Formula; System; Method; Result
bare Ni(111); ordered monolayer of the phosphonic acid C11H25O3P (R-PO(OH)2 → RPO3H* + ½ H2, R = undecyl), 3.21 molecules per nm², 1 per cell; rev-vdW-DF2; "number of gauche bonds in the tails 0 per cell; mean number of bonds to the surface 2 per molecule; mean bond length from the molecule's O to the surface's Ni 1.96 Å"
clean iridium (111) surface; ordered monolayer of the phosphonic acid C12H27O3P (R-PO(OH)2 → RPO3* + H2, R = dodecyl), 5.24 molecules per nm², 1 per cell; rev-vdW-DF2; "number of gauche bonds in the tails 0 per cell; mean number of bonds to the surface 3 per molecule; mean bond length from the molecule's O to the surface's Ir 2.06 Å"